First-principles data

orthorhombic ordered In₀.₅Ga₀.₅Te (I222) / DFT (PBE) / mean interatomic distance between gallium and its 4 nearest neighbouring atoms 3.083 angstrom
AuZnGa, (10-10) film, about 12 Å thick (on the ordered crystal's own axes), with Cu for the outermost Au / r2SCAN meta-GGA / density of states within about 0.2 eV of the Fermi energy 0.362 states/eV per atom
monoclinic ordered GaP₀.₅As₀.₅ (C2/m), (001)-oriented surface, thickness t = 6.7 Å / DFT (PBEsol) / avg. NN distance rNN 2.342 angstrom / separation of the film's two opposite outermost atomic planes 5.221 angstrom / smallest interatomic separation 2.314 angstrom
cubic ordered Si₀.₁₂₅Ge₀.₈₇₅ (P-43m) / GFN1-xTB (tight binding) / V/N 24.0 A^3/atom
monoclinic Ta₃Si₃C₅ (Cm) / RPBE / density of states within about 0.4 eV of the Fermi energy 0.196 states/eV per atom
corundum-type In2O3 (R-3c), (0001) surface, 7.3 Å film / DFT (PBE) / IP 6.78 eV; vs lab value: In2O3 (Ia-3): ionisation energy 8.15 eV
orthorhombic Cd₂ZnS₃ (Imm2), neutral Cd on the Zn site, 30-atom simulation cell, with respect to the elemental phases / r2SCAN meta-GGA / defect formation enthalpy ΔHf 0.35 eV
cubic PdSi (palladium monosilicide) (P2₁3) / r²SCAN+rVV10 / density of states within about 0.4 eV of the Fermi energy 0.356 states/eV per atom
CaZn2Sb2, (10-11) film, about 14 Å thick, with Cd for the outermost Zn / DFT (PBE) / IP 3.90 eV
monoclinic BiSb₃Te₆ (Cm), 2D sheet, layer number N = 1 / DFT-LDA / E_vac − E_CBM 4.28 eV
rhombohedral Hf₂Zr₂NbN₅ (R3m) / DFT (PBE) / a-axis lattice constant 3.218 angstrom / lattice constant c 39.17 angstrom
PtS-type platinum(II) oxide, (101)-oriented surface, thickness t = 5.3 Å / DFT (PBEsol) / calculated band-gap energy 0.00 eV; vs lab value: PtO (phase not stated): band gap 1.3 eV (anodic passive film on the metal)
hcp Hf (P63/mmc), (10-10) surface, 10.9 Å film / r2SCAN meta-GGA / density of states within about 0.2 eV of the Fermi energy 1.283 states/eV per atom
monoclinic TiMoN₂O₂ (C2/m) / DFT (PBEsol) / electron band mass 0.88 m₀
BaAgAs (P63/mmc) / DFT (PBEsol) / ΔHf -0.79 eV atom⁻¹
zinc aluminate spinel / HSE06 hybrid DFT / calculated largest gap near EF 6.169 eV / calculated occupied-unoccupied gap 6.169 eV
dhcp aluminum, (0001)-oriented surface, thickness t = 7.1 Å / DFT (PBE) / avg. NN distance rNN 2.840 angstrom / separation of the film's two opposite outermost atomic planes 4.738 angstrom / smallest interatomic separation 2.840 angstrom
rhombohedral MgZnGe₂O₆ (R3) / SevenNet-l3i5 (machine-learned potential) / elastic tensor component C44 47.18 GPa
orthorhombic Ti₄CN₃ (Cmmm), neutral missing N atom (site 1 of 2), 32-atom simulation cell, with respect to the elemental phases / MACE-MPA-0 (machine-learned potential) / defect formation enthalpy ΔHf 2.98 eV
tetragonal InGaAl₂N₄ (P-42m), Hg atom occupying an Al lattice site, on 1 of 8 sublattice sites / r2SCAN meta-GGA / a-axis lattice constant 4.627 angstrom / lattice constant c 4.559 angstrom / mean distance between the dopant and its 4 nearest neighbours 2.258 angstrom / ΔV_atom/V_atom 3.079 %
hexagonal WSTe (P6₃mc), 2D sheet, number of layers: 2 / HSE06@PBE (remark: doubtful) / IP 3.33 eV
hexagonal Ge₃C (P6₃mc), (10-10)-oriented surface, thickness t = 6.2 Å / DFT-LDA / calculated band-gap energy 0.00 eV
orthorhombic ordered In₀.₅Ga₀.₅S (Pmn2₁), (100)-oriented surface, thickness t = 7.5 Å / rev-vdW-DF2 / calculated Eg^dir 1.410 eV
tetragonal ordered CdTe₀.₅Se₀.₅ (P-4m2) / SevenNet-l3i5 (machine-learned potential) / bulk modulus K 37 GPa